{"compound": "BaSiO₃", "space_group": "C2/c", "system": "(110) face, top layer a half layer of Ba, then O, O, Ba and Si, from the bulk band edges", "method": "r2SCAN meta-GGA", "conduction band minimum below the vacuum level [eV]": 0.50}
{"compound": "ScInW₂O₈", "space_group": "P3̄m1", "system": "(0001) face, top layer a half layer of In, then O, from the bulk band edges", "method": "HSE06 hybrid DFT", "ionization potential (IP) [eV]": 7.63}
{"compound": "LiHSeO3", "space_group": "P212121", "system": "(001) surface, ending in O over H, from the bulk band edges", "method": "r2SCAN meta-GGA", "ionization potential (IP) [eV]": 6.73}
{"compound": "CaF₂", "space_group": "Fm3̄m", "system": "V_{F}⁰, F-rich", "method": "r2SCAN meta-GGA", "energy of formation with atoms fixed at their unrelaxed positions [eV]": 7.04, "change in net magnetisation [μB]": 1}
{"compound": "MoB₃", "space_group": "R3̄m", "system": "(011̄2) face, top layer a half layer of B, then MoB₂", "method": "r2SCAN meta-GGA", "outward relaxation of surface B atoms relative to the slab center [Å]": -0.07}
{"compound": "La2TiVN5", "space_group": "Cmc21", "system": "(100) surface, ending in La2TiVN5 over La2TiVN5", "method": "r2SCAN meta-GGA", "computed surface band gap [eV]": 1.04}
{"compound": "Zn₄(P₂S₆)₃", "space_group": "C2/m", "system": "Br_{S}, Wyckoff position 8j (0.08, 0.35, 0.34)", "method": "DD-RSH-CAM", "(0/+1) CTL above the VBM [eV]": 2.05, "(0/+1) CTL below the CBM [eV]": 1.47, "(−1/0) CTL above the VBM [eV]": 2.13, "(−1/0) CTL below the CBM [eV]": 1.39}
{"compound": "wurtzite AlN", "system": "Ca_{Al}", "method": "PBE0", "(0/+1) CTL above the VBM [eV]": 0.83, "(−1/0) CTL above the VBM [eV]": 1.40}
{"compound": "Sr₃WO₆", "space_group": "R3̄", "system": "Nb_{W}, 3b site (0, 0, 0.5)", "method": "r2SCAN with HSE06 band edges", "(0/+1) CTL above the VBM [eV]": 0.94, "(0/+1) CTL below the CBM [eV]": 3.79, "(−1/0) CTL above the VBM [eV]": 1.10, "(−1/0) CTL below the CBM [eV]": 3.63}
{"compound": "Ca₃Cu₂Zn₂As₄", "space_group": "P3̄m1", "system": "Hᵢ, growth conditions giving the lowest defect formation energy", "method": "r2SCAN with HSE06 band edges", "defect formation enthalpy with the Fermi energy at midgap [eV]": 0.93}
{"compound": "Gd₅Ru₂O₁₂", "space_group": "C2/m", "system": "(112̄) face, top layer O, then RuO₄, from the bulk band edges", "method": "r2SCAN meta-GGA", "conduction band minimum below the vacuum level [eV]": 4.30}
{"compound": "SrGa₂Si₂O₈", "space_group": "P2₁/c", "system": "Si_{Ga}, 4e site (0.07, 0.69, 0.05)", "method": "r2SCAN with HSE06 band edges", "remark": "further charges may be stable", "no. of unpaired electrons for defect charge +1": 0.00, "no. of unpaired electrons for defect charge 0": 1}